Calculated properties

Ta$_7$Mo [#139], (100) facet, 4.6 Å film by HSE06 -> calculated band-gap energy 0.00 eV
Li2O [Fm-3m], H substituting for O, 1 in 16 by WC (remark: doubtful: it includes the strain energy of another functional's geometry) -> energy of substitution 7.25 eV
A15 Cr$_3$Si, Fe substituting for Si (FeSi), 25% Fe by HISS -> electronic density of states near the Fermi level (within about 0.4 eV) 0.349 states/eV per atom, spin polarisation near the Fermi level 12.27 %, total magnetic moment per cell 6.384 μ_B, largest local magnetic moment (spin contribution) 3.160 μ_B
Ti$_4$VGe$_3$ [#140], (100) facet, 9.9 Å film by PBEsol -> surface energy γ 2.42 J m⁻²
NbWO$_5$ [#129] by MS0 -> formation energy per atom -2.38 eV per atom
Ca$_8$BiSbTe$_4$Br$_2$ [#21] by BLYP+D3(BJ) -> direction-averaged hole mass m$_h$ (harmonic mean) 0.318 m₀
Pd$_8$Ag [#139], (110) facet, 11.7 Å film by PBEsol -> E$_{vac}$ − E$_F$ 5.22 eV
Ta4AlC3 [P63/mmc], P substituting for C (site 2 of 2), 16.7% P by LDA -> electronic density of states near the Fermi level (within about 0.4 eV) 0.334 states/eV per atom
ScFeSi [P4/nmm], Os substituting for Fe, 1 in 8 by LDA (remark: doubtful: it includes the strain energy of another functional's geometry) -> energy of substitution 0.47 eV
HfLiAu$_3$Hg [#8] by PBEsol (remark: doubtful: the cell and its end members may not have kept one structure) -> enthalpy of mixing ΔH$_{mix}$ from the C2/m end members HfAu$_4$Hg and HfLi$_4$Hg -137.3 meV atom⁻¹
AuCuSn3 [P-1], (100) surface, 7.7 Å film by HSE06 -> E$_{vac}$ − E$_F$ 4.16 eV
CaBi$_2$F$_8$, (100)-oriented slab, about 8 Å thick (on the ordered crystal's own axes), with Cl for the outermost F by r2SCAN -> E$_{vac}$ − E$_{VBM}$ 5.60 eV